DFT results

PBEsol ΔSCF on HSE06 geometries gives a Si atom (bonded to 1 H at 1.47 Å and 3 Si at 2.38 to 2.43 Å; 0.8 Å into the Si from the interface) in a stack of SiO2 on Si(001) (model 4) (remark: atoms' shifts narrowly missed their lab check; one small model of the interface; the frozen core made Si's shifts 12% too large in test molecules) a Si 2p core-level shift with respect to the mean binding energy in the silicon interior of 0.19 eV, a Si 2p binding energy shift without final-state screening, measured from the average line inside the silicon of -0.09 eV and a final-state term of ΔE_B(Si 2p) relative to the mean line in the Si interior of 0.28 eV.